DFT results

orthorhombic AuAg3 (Cmmm), uniaxial [001] strain of -1.5%; PBE; length of lattice vector a 5.870 Å; lattice constant b 8.437 Å; c 2.864 Å; density 12.19 g/cm3; average nearest-neighbour interatomic distance 2.864 Å; d_min(Ag–first shell) 2.864 Å
monoclinic ZrTiSiGe (Pm); PBEsol; length of lattice vector a 5.193 Å; lattice constant b 3.743 Å; c 6.802 Å; density 6.025 g/cm3; average nearest-neighbour interatomic distance 2.574 Å; conventional-cell β 90.91 degrees
Cu4InAu3Sn4 (P4mm), +0.8% biaxial strain in the (001) plane; PBE; length of lattice vector a 4.321 Å; c 12.67 Å; density 10.07 g/cm3; average nearest-neighbour interatomic distance 2.733 Å; d_min(Au–first shell) 2.697 Å; longest Au bond length in the first coordination shell 3.289 Å
Ga3AlN4 (P-43m), -0.5% uniaxial strain along [111]; PBE; length of lattice vector a 4.507 Å; density 5.301 g/cm3; average nearest-neighbour interatomic distance 1.927 Å; d_min(N–first shell) 1.902 Å; longest N bond length in the first coordination shell 1.968 Å; average strain perpendicular to the loading direction 0.085 %
tetragonal LuSi2NbO8 (I-4m2); PBE; length of lattice vector a 6.691 Å; c 5.978 Å; density 5.609 g/cm3; average nearest-neighbour interatomic distance 1.728 Å
monoclinic Ga5P2As3 (Cm), uniaxial [100] strain of +1.5%; PBEsol; length of lattice vector a 13.25 Å; lattice constant b 3.933 Å; c 9.663 Å; density 4.843 g/cm3; average nearest-neighbour interatomic distance 2.398 Å; d_min(P–first shell) 2.363 Å
orthorhombic WMo3Se8 (Pmm2), biaxially strained by +0.75% in the (010) plane; r²SCAN+rVV10; length of lattice vector a 3.335 Å; lattice constant b 13.07 Å; c 5.778 Å; density 7.277 g/cm3; average nearest-neighbour interatomic distance 2.536 Å; d_min(W–first shell) 2.533 Å
tetragonal WMoO6 (P4/mmm), P = 3 GPa; PBE; length of lattice vector a 5.388 Å; c 3.810 Å; density 5.642 g/cm3; average nearest-neighbour interatomic distance 1.902 Å; d_min(W–first shell) 1.905 Å; longest W bond length in the first coordination shell 1.910 Å
tetragonal Pb2HfTiO6 (I4/m); PBE; length of lattice vector a 5.710 Å; c 8.159 Å; density 9.199 g/cm3; average nearest-neighbour interatomic distance 2.137 Å; d_min(Pb–first shell) 2.680 Å; longest Pb bond length in the first coordination shell 3.075 Å
orthorhombic CsPbBr3, biaxially strained by -1.2% in the (001) plane; PBEsol; length of lattice vector a 9.561 Å; lattice constant b 4.488 Å; c 16.83 Å; density 5.333 g/cm3; average nearest-neighbour interatomic distance 3.074 Å; d_min(Br–first shell) 2.858 Å; vs measured: CsPbBr3 (perovskite, Pnma): a = 5.874 Å (on the paper's own axes); unstrained CsPbBr3 (orthorhombic, Pnma): density = 4.87 g/cm³ (300 K)
hexagonal HfZrN2 (P-6m2); r2SCAN; length of lattice vector a 3.160 Å; c 21.81 Å; density 10.49 g/cm3; average nearest-neighbour interatomic distance 2.269 Å; d_min(N–first shell) 2.256 Å; longest N bond length in the first coordination shell 2.299 Å
Pt3Zn3Sb2 (Pmm2), at 8 GPa; PBEsol; length of lattice vector a 4.716 Å; lattice constant b 5.964 Å; c 4.538 Å; density 13.33 g/cm3; average nearest-neighbour interatomic distance 2.619 Å; d_min(Zn–first shell) 2.555 Å
trigonal Ga2AlN3 (P3m1); PBEsol; length of lattice vector a 3.159 Å; c 15.37 Å; density 5.211 g/cm3; average nearest-neighbour interatomic distance 1.920 Å
ilmenite MgTiO3, P = 2.5 GPa; r2SCAN; length of lattice vector a 5.036 Å; c 13.78 Å; density 3.956 g/cm3; average nearest-neighbour interatomic distance 1.900 Å; avg. NN distance at the Ti site (6 neighbors) 1.979 Å; vs measured: MgTiO3 (geikielite, R-3) at ambient pressure: a = 5.054, c = 13.905 Å (powder, 298 K, after cooling from 890 C, X-ray diffraction), density = 3.895 g/cm³ (299 K, X-ray cell volume)
tetragonal K3TaO8 (I-42m), biaxially strained by -1.5% in the (001) plane; r2SCAN; length of lattice vector a 6.703 Å; c 7.852 Å; density 4.012 g/cm3; average nearest-neighbour interatomic distance 1.826 Å; d_min(K–first shell) 2.629 Å; longest K bond length in the first coordination shell 2.786 Å; vs measured: unstrained K3TaO8 (K3CrO8 type, I-42m): a = 6.79, c = 7.9 Å
orthorhombic CaMg4Fe (Pmma); PBE; length of lattice vector a 8.790 Å; lattice constant b 4.208 Å; c 7.625 Å
hexagonal V2WMoS8 (P-6m2), uniaxial [1-100] strain of -1%; PBE+D3(BJ); length of lattice vector a 3.124 Å; c 23.70 Å; density 5.257 g/cm3; average nearest-neighbour interatomic distance 2.363 Å; d_min(S–first shell) 2.333 Å; longest S bond length in the first coordination shell 2.405 Å
hexagonal MoP; PBE; length of lattice vector a 3.243 Å; c 3.196 Å; density 7.240 g/cm3; average nearest-neighbour interatomic distance 2.462 Å; vs measured: a = 3.23, c = 3.207 Å (WC type, hexagonal), density = 7.5 g/cm³
tetragonal CsLiSnN2 (P-4m2), biaxially strained by +1% in the (001) plane; PBEsol; length of lattice vector a 3.782 Å; c 6.731 Å; density 4.943 g/cm3; average nearest-neighbour interatomic distance 2.306 Å; d_min(Cs–first shell) 3.068 Å; longest Cs bond length in the first coordination shell 3.782 Å
FeTi2S2Se2 (C2/m), at 5 GPa; PBEsol; length of lattice vector a 12.28 Å; lattice constant b 3.319 Å; c 5.724 Å; density 5.904 g/cm3; average nearest-neighbour interatomic distance 2.317 Å; d_min(Se–first shell) 2.339 Å
monoclinic In3GaTeSe3 (Pm), biaxially strained by -2.25% in the (001) plane; r²SCAN+D3(BJ); length of lattice vector a 6.811 Å; lattice constant b 3.940 Å; c 8.929 Å; density 5.596 g/cm3; average nearest-neighbour interatomic distance 2.580 Å; d_min(Ga–first shell) 2.462 Å
Ti4MoAl3 (Cm); r2SCAN; length of lattice vector a 9.905 Å; lattice constant b 9.192 Å; c 2.834 Å; density 4.746 g/cm3; average nearest-neighbour interatomic distance 2.717 Å; conventional-cell β 92.59 degrees
WOSe (P-6m2), -1.5% uniaxial strain along [0001]; rev-vdW-DF2; length of lattice vector a 3.033 Å; c 11.67 Å; density 9.956 g/cm3; average nearest-neighbour interatomic distance 2.313 Å; d_min(W–first shell) 2.118 Å; longest W bond length in the first coordination shell 2.508 Å
tetragonal Ag3CuNi2Sn2 (P-4m2), biaxially strained by -0.8% in the (001) plane; PBEsol; length of lattice vector a 4.143 Å; c 7.143 Å; density 10.05 g/cm3; average nearest-neighbour interatomic distance 2.707 Å; d_min(Sn–first shell) 2.678 Å; longest Sn bond length in the first coordination shell 3.404 Å